Simulation summary

amorphous InGaZnO4 (a-InGaZnO4), O atom (bonded to 1 In, 1 Ga and 2 Zn; 2.89 Å from the defect) at interstitial H (charge +1; as a hydroxyl; nearest metals Zn at 2.2 Å, In at 2.6 Å, Ga at 2.7 Å, In at 2.8 Å and Ga at 2.9 Å) by r2SCAN (remark: such values missed their lab check; a learned potential made the glass) => ¹⁷O QCC (C_Q) 2.38 MHz, quadrupole asymmetry parameter η 0.41